First-principles data

- orthorhombic Ba2CaS3 (Immm): DFT-LDA (remark: doubtful: it includes the strain energy of another functional's geometry) formation energy per atom -2.4 eV per atom
- monoclinic Si5Ge2CSn2 (Cm): r²SCAN formation energy per atom 0.2 eV per atom
- tetragonal NbPd (P4/mmm): PET-MAD-S 1.6 (machine-learned potential) formation energy per atom -0.3 eV per atom
- cubic Be3ZnTe4 (P-43m): PET-MAD-S 1.6 (machine-learned potential) formation energy per atom -0.5 eV per atom
- Ta3Nb5N8 (P3m1): DFT-LDA (remark: doubtful: it includes the strain energy of another functional's geometry) formation energy per atom -1.6 eV per atom
- tetragonal V2Se (P4/nmm), two-dimensional (2D) nanosheet, 1-layer: r2SCAN+D3(BJ) formation energy per atom -0.4 eV per atom
- CaTa3O8 (Cm): GGA-PBEsol formation energy per atom -2.8 eV per atom
- rhombohedral MgLa3Zn4 (R-3m): HSE (remark: doubtful: it includes the strain energy of another functional's geometry) formation energy per atom -0.3 eV per atom
- Au8SiGeO8 (P-4): GGA-PBEsol (remark: doubtful: two programs disagree under PBEsol) formation energy per atom -0.5 eV per atom
- Ta5WPt2 (P-4m2): BEEF-vdW formation energy per atom -0.3 eV per atom
- PbAl2O4 (Ama2): GGA-PBEsol formation energy per atom -2.5 eV per atom
- monoclinic Pt2Au3Ag2 (C2/m): r²SCAN formation energy per atom 0.0 eV per atom
- monoclinic ordered GeS1.5Se0.5 (Cm): PET-OMat-S+D3(BJ) (machine-learned potential) formation energy per atom -0.3 eV per atom
- rhombohedral Pt6Al5In3Si (R3): HSE formation energy per atom -0.9 eV per atom
- Hf4TiN4 (I4/m): PET-MAD-S 1.6 (machine-learned potential) formation energy per atom -1.8 eV per atom
- orthorhombic ZrTi2V6Mn3 (Immm): rev-vdW-DF2 (remark: doubtful: it includes the strain energy of another functional's geometry) formation energy per atom -0.1 eV per atom
- monoclinic Mg4HgPbSe4Te2 (Cm): HSE (remark: doubtful: it includes the strain energy of another functional's geometry) formation energy per atom -1.0 eV per atom
- hexagonal TaWSi (P-62m): r²SCAN formation energy per atom -0.4 eV per atom
- monoclinic VFe2S4 (Cm): PET-OMat-S (machine-learned potential) formation energy per atom -0.6 eV per atom
- trigonal Sc4Co6InGa (P-3m1): SOGGA formation energy per atom -0.4 eV per atom
- trigonal SrMg2As2 (P-3m1): PET-OMAD-S (machine-learned potential) formation energy per atom -1.0 eV per atom
- rhombohedral La4N2O (R-3m): vdW-DF-cx (remark: doubtful: it includes the strain energy of another functional's geometry) formation energy per atom -1.9 eV per atom
- orthorhombic La2OS2 (Cmc21): SevenNet-l3i5 (machine-learned potential) formation energy per atom -2.7 eV per atom
- monoclinic Ba3CaZn2N2Sb2 (Pm): GGA-PBEsol formation energy per atom -0.8 eV per atom